Simulation summary

Q: What does DFT-LDA give for antipolar orthorhombic (Pbca) ZrO2 with Si on 3.12% of the cation sites (stress-free, one quasi-random Zr31SiO64 cell) (remark: not checked against measurements)?
A: The calculated band-gap energy (counting any defect levels) is 3.6 eV.

Q: What does RPBE//rev-vdW-DF2 give for the bond scission of adsorbed SiFN(CH$_3$)$_2$ that gives N(CH$_3$)$_2$* and SiF* on the Si-terminated (111) surface of CoSi$_2$ (remark: not checked against measurements)?
A: The ΔE$_{rxn}$ (species adsorbed separately) is -0.04 eV.